Relaxed structures from a DFT study of Si on Sb's site at the Sb core of the 30° Shockley partial in AlSb (F-43m)

They can include metastable forms and reference structures, such as a clean host or a free molecule. Learned potentials proposed many of the starting structures, and made any amorphous part.

The defect in the dipole's cell (Al288Sb287Si, charge -2, net moment 1 μB), relaxed in r2SCAN:
576
Lattice="23.3494 -21.4254 1.0394 22.1577 21.4254 -0.9375 0 0 17.4789" pbc="T T T"
Sb 13.611 10.246 -0.402
Al 16.152 11.128 -0.264
Al 31.297 11.151 -0.328
Sb 18.726 6.678 -0.215
Sb 26.31 6.672 -0.179
Al 21.254 7.561 -0.178
Al 28.824 7.561 -0.237
Sb 21.23 10.236 -0.191
Sb 28.793 10.232 -0.24
Al 23.755 11.126 -0.185
Sb 16.182 13.811 -0.235
Al 18.722 14.697 -0.155
Al 26.281 14.697 -0.178
Al 26.382 3.999 -0.119
Sb 23.76 13.8 -0.144
Sb 18.789 17.373 -0.062
Sb 26.308 17.368 -0.092
Al 16.541 0.439 0.028
Al 24.003 0.434 0.036
Al 21.328 18.281 -0.034
Sb 14.09 -0.495 0.082
Al 14.126 -3.166 0.293
Al 29.267 -3.117 0.252
Sb 31.91 -7.56 0.421
Sb 34.463 -3.908 0.416
Al 11.687 -6.844 0.492
Al 34.443 -6.613 0.523
Sb 11.696 -4.225 0.479
Sb 9.141 -7.625 0.645
Al 6.658 -3.138 0.771
Al 37.025 -3.064 0.911
Sb 6.714 -0.452 0.922
Al 4.27 0.477 1.04
Sb 44.879 -0.463 1.173
Al 42.388 0.448 1.236
Sb 4.618 3.138 1.323
Sb 37.192 -0.404 1.368
Al 7.202 3.982 1.396
Sb 7.243 6.673 1.499
Al 37.579 4.081 1.618
Sb 37.62 6.741 1.659
Al 9.792 7.542 1.696
Sb 10.425 -0.667 1.815
Sb 12.438 3.058 1.811
Sb 35.07 3.26 1.81
Al 32.586 7.626 1.805
Sb 32.569 10.284 1.832
Al 12.343 11.169 1.758
Al 14.957 3.991 1.945
Sb 14.909 6.675 1.863
Sb 30.093 6.682 1.939
Sb 17.429 10.244 1.934
Al 30.156 4.007 2.004
Sb 22.526 6.673 2.015
Al 17.442 7.564 1.956
Al 25.046 7.561 2.006
Sb 25.017 10.234 1.996
Al 19.963 11.129 1.992
Al 27.536 11.126 1.953
Sb 19.98 13.807 2.032
Sb 27.532 13.795 1.989
Sb 32.738 -0.45 2.12
Sb 20.074 3.113 2.062
Sb 27.65 3.109 2.069
Al 22.593 3.999 2.078
Al 22.51 14.7 2.051
Sb 22.562 17.375 2.143
Al 25.09 18.284 2.117
Sb 25.3 -0.458 2.22
Al 12.797 0.41 2.206
Al 20.239 0.442 2.23
Al 27.809 0.437 2.181
Sb 17.742 -0.453 2.262
Sb 20.397 -18.297 2.397
Al 22.92 -17.392 2.361
Sb 22.992 -14.715 2.443
Al 22.989 -6.688 2.449
Sb 22.927 -4.015 2.374
Al 17.873 -3.125 2.395
Al 25.447 -3.129 2.38
Al 17.974 -13.804 2.506
Al 25.523 -13.826 2.455
Sb 17.977 -11.134 2.533
Sb 25.546 -11.147 2.484
Al 28.081 -10.263 2.533
Al 20.494 -10.248 2.484
Sb 20.47 -7.575 2.465
Sb 28.071 -7.583 2.501
Al 15.423 -6.705 2.542
Sb 15.379 -4.037 2.483
Sb 30.562 -4.01 2.48
Al 33.089 -3.075 2.532
Al 30.604 -6.688 2.582
Al 10.418 -3.236 2.591
Al 35.053 0.721 2.619
Sb 33.165 -11.182 2.688
Al 12.94 -10.286 2.669
Sb 12.926 -7.631 2.695
Sb 35.715 -7.556 2.74
Al 7.888 -6.734 2.844
Sb 7.903 -4.075 2.907
Al 38.265 -6.702 2.98
Al 8.209 0.414 2.985
Sb 38.324 -4.022 3.071
Al 40.888 -3.144 3.172
Sb 3.074 -0.459 3.228
Al 0.587 0.455 3.297
Sb 41.145 -0.474 3.404
Al 38.65 0.4 3.507
Sb 8.514 3.055 3.571
Sb 38.801 3.102 3.753
Al 11.086 3.902 3.932
Sb 11.076 6.612 3.909
Al 36.366 7.619 3.863
Al 33.867 4.184 4.006
Sb 33.828 6.822 3.998
Al 13.608 7.548 4.024
Sb 13.612 10.247 3.969
Al 31.312 11.154 4.038
Al 28.832 7.575 4.129
Sb 28.8 10.246 4.128
Al 16.151 11.135 4.108
Sb 16.175 13.821 4.14
Sb 16.258 3.11 4.17
Sb 31.424 3.11 4.177
Al 18.785 3.998 4.229
Al 26.381 4 4.248
Sb 18.725 6.676 4.156
Sb 26.318 6.675 4.189
Al 21.253 7.562 4.193
Sb 21.233 10.238 4.178
Al 23.759 11.131 4.185
Sb 23.773 13.807 4.223
Al 18.717 14.7 4.22
Al 26.297 14.706 4.191
Al 31.517 0.414 4.33
Sb 23.87 3.109 4.273
Sb 18.776 17.377 4.321
Sb 26.351 17.382 4.27
Al 21.316 18.281 4.343
Sb 21.527 -0.452 4.415
Sb 29.017 -0.459 4.412
Al 16.425 0.44 4.412
Al 24.03 0.437 4.395
Sb 24.167 -18.291 4.538
Al 21.653 -3.124 4.55
Sb 13.922 -0.472 4.488
Al 19.145 -17.399 4.6
Al 26.712 -17.394 4.554
Sb 26.784 -14.714 4.642
Al 21.733 -13.824 4.637
Sb 24.257 -7.58 4.644
Sb 19.145 -4.016 4.583
Sb 26.728 -4.023 4.589
Al 29.253 -3.122 4.63
Sb 19.214 -14.719 4.675
Al 29.329 -13.837 4.711
Sb 21.75 -11.145 4.667
Sb 29.361 -11.149 4.73
Al 24.275 -10.257 4.665
Al 16.718 -10.249 4.73
Sb 16.694 -7.582 4.718
Al 19.204 -6.687 4.651
Al 26.786 -6.698 4.672
Al 14.097 -3.14 4.653
Sb 14.211 -11.152 4.83
Al 31.901 -10.256 4.849
Sb 31.916 -7.559 4.79
Sb 34.482 -3.906 4.781
Al 11.64 -6.688 4.859
Al 34.45 -6.614 4.89
Sb 11.594 -4.009 4.857
Sb 9.139 -7.608 5.014
Al 6.723 -3.14 5.138
Sb 6.967 -0.46 5.234
Al 35.112 0.721 5.235
Al 37.066 -3.099 5.26
Al 4.448 0.445 5.364
Sb 44.825 -0.461 5.566
Al 42.328 0.448 5.642
Sb 37.425 -0.472 5.718
Sb 4.644 3.121 5.681
Al 7.214 3.978 5.751
Sb 7.253 6.67 5.854
Al 37.604 4.086 5.957
Sb 37.628 6.747 6.027
Sb 35.114 3.238 6.134
Al 9.8 7.536 6.062
Al 12.343 11.17 6.129
Sb 12.412 3.055 6.197
Sb 14.903 6.667 6.237
Al 32.579 7.64 6.209
Sb 32.566 10.296 6.217
Al 14.944 3.98 6.324
Al 30.145 4.014 6.342
Sb 30.088 6.689 6.309
Al 17.438 7.56 6.326
Sb 17.43 10.24 6.301
Al 27.534 11.123 6.325
Sb 20.076 3.114 6.433
Sb 27.641 3.11 6.439
Al 22.594 3.998 6.449
Sb 22.527 6.672 6.384
Al 25.048 7.56 6.374
Sb 25.016 10.233 6.366
Al 19.964 11.127 6.361
Sb 19.987 13.804 6.397
Sb 27.527 13.792 6.365
Al 22.517 14.701 6.416
Sb 32.957 -0.39 6.473
Sb 22.579 17.377 6.503
Al 25.109 18.289 6.476
Sb 17.742 -0.452 6.594
Sb 25.265 -0.461 6.611
Al 20.241 0.442 6.577
Al 27.764 0.437 6.582
Al 22.914 -17.394 6.734
Al 12.651 0.413 6.676
Sb 20.386 -18.297 6.771
Sb 22.99 -14.716 6.814
Al 25.52 -13.821 6.826
Sb 20.465 -7.573 6.842
Al 22.985 -6.689 6.823
Sb 15.366 -4.027 6.837
Sb 22.92 -4.016 6.751
Sb 30.588 -3.988 6.844
Al 17.864 -3.123 6.754
Al 25.439 -3.131 6.755
Al 17.979 -13.799 6.875
Sb 17.977 -11.13 6.908
Sb 25.549 -11.142 6.853
Al 28.085 -10.257 6.903
Al 20.493 -10.245 6.858
Sb 28.082 -7.575 6.87
Al 15.419 -6.697 6.902
Al 30.617 -6.673 6.949
Al 33.12 -3.041 6.889
Al 12.934 -10.271 7.014
Sb 12.916 -7.612 7.01
Sb 33.168 -11.187 7.056
Sb 35.712 -7.555 7.113
Al 10.395 -3.222 7.141
Al 7.881 -6.737 7.224
Sb 7.886 -4.082 7.312
Al 38.259 -6.697 7.362
Sb 38.307 -4.015 7.469
Sb 3.139 -0.452 7.535
Al 8.064 0.452 7.54
Al 40.869 -3.134 7.555
Sb 10.431 -0.636 7.612
Al 0.641 0.453 7.622
Sb 41.058 -0.457 7.823
Al 38.553 0.475 7.964
Sb 8.473 3.095 7.962
Sb 38.786 3.149 8.136
Al 36.362 7.626 8.229
Al 11.066 3.898 8.322
Al 33.865 4.064 8.348
Sb 11.068 6.609 8.285
Sb 13.612 10.246 8.338
Sb 33.852 6.734 8.355
Al 13.602 7.547 8.396
Al 31.297 11.161 8.412
Sb 16.264 3.105 8.543
Sb 31.389 3.138 8.534
Sb 18.726 6.68 8.526
Al 28.824 7.564 8.503
Sb 21.232 10.239 8.549
Sb 28.793 10.235 8.5
Al 16.153 11.129 8.476
Sb 16.185 13.812 8.505
Al 31.603 0.475 8.615
Sb 23.866 3.106 8.647
Al 18.784 4.004 8.599
Al 26.38 4 8.621
Sb 26.309 6.672 8.561
Al 21.254 7.563 8.563
Al 23.757 11.129 8.556
Sb 23.765 13.805 8.595
Al 18.725 14.698 8.584
Al 26.287 14.703 8.564
Sb 26.326 17.377 8.648
Sb 29.095 -0.449 8.744
Sb 18.796 17.375 8.677
Al 21.338 18.282 8.705
Sb 14.044 -0.468 8.842
Sb 21.479 -0.452 8.798
Al 16.513 0.437 8.786
Al 23.99 0.433 8.779
Sb 24.181 -18.293 8.899
Al 26.724 -17.399 8.912
Al 21.635 -3.123 8.921
Al 19.148 -17.394 8.977
Sb 19.215 -14.715 9.047
Sb 26.79 -14.718 9.003
Al 21.735 -13.823 9.008
Sb 21.755 -11.145 9.036
Al 24.28 -10.256 9.036
Sb 24.265 -7.579 9.011
Al 19.188 -6.683 9.023
Al 26.793 -6.693 9.039
Sb 19.122 -4.01 8.955
Sb 26.739 -4.016 8.955
Al 14.107 -3.144 9.029
Al 29.267 -3.117 8.992
Al 29.336 -13.846 9.074
Sb 29.363 -11.156 9.097
Al 16.705 -10.245 9.1
Sb 16.674 -7.574 9.091
Sb 14.188 -11.13 9.199
Al 31.901 -10.261 9.216
Sb 31.912 -7.563 9.16
Al 11.684 -6.809 9.245
Sb 34.464 -3.909 9.155
Al 34.444 -6.615 9.263
Sb 11.671 -4.182 9.253
Sb 9.141 -7.613 9.387
Al 6.681 -3.125 9.526
Al 37.026 -3.065 9.65
Sb 6.767 -0.439 9.706
Al 4.303 0.464 9.784
Sb 44.903 -0.462 9.909
Al 42.405 0.446 9.973
Sb 37.192 -0.404 10.106
Sb 4.619 3.133 10.062
Al 7.193 3.993 10.145
Sb 7.243 6.68 10.237
Al 37.579 4.082 10.355
Sb 37.62 6.743 10.394
Al 9.795 7.536 10.438
Sb 35.071 3.261 10.548
Al 32.586 7.631 10.545
Al 12.343 11.168 10.499
Sb 12.423 3.051 10.572
Sb 14.905 6.671 10.606
Sb 32.568 10.289 10.572
Al 14.944 3.985 10.691
Al 30.156 4.009 10.743
Sb 30.094 6.684 10.679
Al 17.438 7.561 10.697
Al 25.043 7.559 10.747
Sb 17.429 10.242 10.674
Sb 25.014 10.232 10.737
Al 19.962 11.129 10.732
Al 27.532 11.123 10.694
Sb 27.527 13.791 10.732
Sb 20.067 3.111 10.806
Sb 27.651 3.11 10.808
Al 22.587 3.996 10.819
Sb 22.523 6.67 10.756
Sb 19.982 13.807 10.772
Al 22.513 14.702 10.791
Sb 10.362 -0.656 10.908
Sb 32.739 -0.451 10.858
Al 27.808 0.437 10.919
Sb 22.571 17.377 10.883
Al 25.101 18.287 10.86
Sb 25.299 -0.458 10.956
Sb 17.702 -0.448 11.031
Al 12.746 0.406 11.014
Al 20.21 0.44 10.98
Sb 20.404 -18.299 11.135
Al 22.928 -17.396 11.1
Sb 22.925 -4.015 11.112
Al 17.854 -3.119 11.14
Al 25.445 -3.129 11.118
Sb 22.996 -14.718 11.181
Al 17.974 -13.803 11.244
Al 25.527 -13.829 11.193
Sb 25.549 -11.15 11.222
Al 20.493 -10.247 11.222
Sb 20.468 -7.574 11.202
Sb 28.073 -7.587 11.24
Al 22.988 -6.688 11.187
Sb 15.353 -4.016 11.23
Sb 30.563 -4.011 11.218
Sb 17.976 -11.133 11.27
Al 28.083 -10.267 11.271
Al 15.409 -6.687 11.286
Al 30.605 -6.69 11.32
Al 33.089 -3.075 11.271
Sb 33.167 -11.186 11.427
Al 12.933 -10.265 11.414
Al 10.403 -3.231 11.422
Al 35.054 0.722 11.356
Sb 12.911 -7.605 11.453
Sb 35.716 -7.557 11.48
Al 7.88 -6.737 11.591
Al 38.266 -6.702 11.719
Sb 7.893 -4.083 11.668
Sb 38.325 -4.022 11.81
Al 40.89 -3.144 11.91
Al 8.171 0.427 11.878
Sb 3.1 -0.456 11.98
Al 0.607 0.452 12.04
Sb 41.149 -0.474 12.137
Al 38.653 0.4 12.242
Sb 8.489 3.08 12.329
Sb 38.803 3.101 12.489
Al 36.367 7.617 12.598
Al 11.071 3.891 12.698
Al 33.867 4.184 12.744
Sb 11.07 6.605 12.655
Sb 33.828 6.822 12.735
Sb 13.61 10.243 12.71
Al 13.601 7.543 12.767
Al 16.148 11.132 12.848
Al 31.311 11.153 12.78
Sb 16.243 3.099 12.915
Sb 31.424 3.11 12.915
Sb 18.718 6.67 12.897
Sb 26.318 6.674 12.928
Al 21.247 7.557 12.934
Al 28.831 7.574 12.869
Sb 21.23 10.234 12.918
Sb 28.799 10.244 12.868
Al 23.756 11.128 12.926
Sb 16.174 13.818 12.879
Al 26.293 14.704 12.935
Sb 23.871 3.108 13.012
Al 18.772 3.991 12.972
Al 26.381 4 12.987
Sb 23.77 13.804 12.964
Al 18.715 14.698 12.959
Sb 26.347 17.379 13.019
Sb 21.529 -0.454 13.148
Sb 29.019 -0.46 13.148
Al 24.031 0.437 13.131
Al 31.518 0.414 13.067
Sb 18.775 17.376 13.059
Al 21.314 18.281 13.08
Al 16.366 0.428 13.197
Sb 24.172 -18.293 13.28
Al 19.148 -17.4 13.336
Al 26.715 -17.396 13.297
Sb 19.142 -4.017 13.317
Sb 26.729 -4.024 13.326
Al 21.65 -3.126 13.287
Sb 13.839 -0.455 13.334
Sb 19.215 -14.72 13.411
Sb 26.786 -14.716 13.382
Al 21.735 -13.825 13.373
Sb 21.751 -11.147 13.404
Al 24.277 -10.258 13.403
Sb 24.258 -7.582 13.38
Al 19.203 -6.688 13.388
Al 26.787 -6.7 13.409
Al 14.066 -3.123 13.41
Al 29.253 -3.122 13.368
Al 29.331 -13.839 13.456
Sb 29.362 -11.15 13.471
Al 16.718 -10.247 13.466
Sb 16.692 -7.58 13.451
Sb 31.916 -7.559 13.529
Sb 34.482 -3.907 13.519
Sb 14.213 -11.155 13.562
Al 31.902 -10.257 13.587
Al 11.632 -6.669 13.638
Al 34.45 -6.614 13.629
Sb 11.571 -3.994 13.687
Sb 9.137 -7.611 13.759
Al 6.717 -3.143 13.9
Al 37.066 -3.098 13.998
Al 35.112 0.721 13.972
Sb 6.935 -0.47 14.074
Al 4.435 0.446 14.154
Sb 44.822 -0.461 14.299
Al 42.326 0.448 14.377
Sb 4.64 3.124 14.43
Sb 37.426 -0.471 14.454
Al 7.21 3.981 14.516
Sb 7.25 6.673 14.606
Al 37.605 4.083 14.693
Sb 37.629 6.743 14.761
Al 9.797 7.541 14.804
Sb 35.114 3.237 14.872
Al 32.58 7.635 14.948
Al 12.342 11.171 14.868
Sb 12.377 2.993 14.956
Sb 14.888 6.643 14.978
Sb 30.087 6.686 15.048
Sb 17.422 10.229 15.041
Sb 32.567 10.289 14.956
Al 14.908 3.947 15.063
Al 30.146 4.012 15.081
Sb 22.528 6.672 15.123
Al 17.424 7.545 15.066
Al 25.048 7.56 15.112
Sb 25.017 10.233 15.105
Al 19.957 11.119 15.1
Al 27.535 11.125 15.064
Sb 19.981 13.798 15.137
Sb 27.531 13.793 15.106
Sb 32.958 -0.39 15.211
Sb 20.078 3.112 15.17
Sb 27.642 3.109 15.178
Al 22.596 3.998 15.187
Al 22.51 14.696 15.156
Sb 22.567 17.372 15.243
Al 25.094 18.285 15.217
Sb 17.763 -0.46 15.327
Sb 25.271 -0.462 15.345
Al 20.255 0.442 15.313
Al 27.768 0.436 15.319
Sb 20.385 -18.297 15.51
Al 22.913 -17.393 15.473
Sb 22.923 -4.018 15.486
Al 17.867 -3.13 15.493
Al 25.441 -3.132 15.491
Sb 22.989 -14.715 15.552
Al 17.98 -13.801 15.61
Al 25.52 -13.821 15.565
Sb 17.979 -11.132 15.642
Sb 25.549 -11.142 15.592
Al 28.085 -10.257 15.643
Al 20.495 -10.248 15.594
Sb 20.468 -7.576 15.576
Sb 28.082 -7.575 15.609
Al 15.424 -6.702 15.64
Al 22.986 -6.691 15.559
Sb 15.37 -4.035 15.569
Sb 30.588 -3.988 15.583
Al 33.12 -3.041 15.628
Al 12.448 0.327 15.573
Sb 12.93 -7.64 15.749
Al 30.617 -6.673 15.687
Sb 33.166 -11.183 15.796
Al 12.94 -10.292 15.753
Sb 35.711 -7.554 15.852
Al 7.886 -6.731 15.965
Al 10.38 -3.073 15.969
Al 38.258 -6.697 16.1
Sb 7.905 -4.079 16.063
Sb 38.305 -4.015 16.207
Al 40.867 -3.134 16.292
Sb 3.095 -0.456 16.289
Al 8.195 0.37 16.328
Al 0.611 0.457 16.367
Si 10.374 -0.676 16.558
Sb 41.053 -0.456 16.559
Al 38.55 0.476 16.702
Sb 8.477 3.058 16.709
Sb 38.784 3.15 16.875
Sb 11.066 6.619 17.026
Al 36.366 7.613 16.967
Al 11.049 3.912 17.052
Al 33.866 4.06 17.088
Sb 33.853 6.73 17.094
Al 13.601 7.548 17.133
Sb 16.267 3.103 17.274
Sb 31.389 3.136 17.274
Al 18.786 4.002 17.334
Al 31.603 0.473 17.355
Sb 23.87 3.106 17.384
Sb 21.498 -0.454 17.529
Sb 29.095 -0.45 17.484
Sb 24.173 -18.291 17.642
Al 19.146 -17.393 17.715
Al 26.717 -17.394 17.654
Sb 26.786 -14.714 17.745
Al 21.734 -13.822 17.746
Sb 19.134 -4.017 17.689
Sb 26.739 -4.015 17.694
Al 21.643 -3.126 17.658
Sb 19.213 -14.715 17.785
Al 29.333 -13.842 17.82
Sb 29.361 -11.153 17.839
Sb 21.754 -11.144 17.775
Al 16.71 -10.254 17.837
Al 24.279 -10.255 17.774
Sb 16.684 -7.584 17.825
Sb 24.264 -7.578 17.75
Al 19.195 -6.689 17.76
Al 26.793 -6.692 17.778
Sb 14.196 -11.148 17.935
Al 31.899 -10.258 17.956
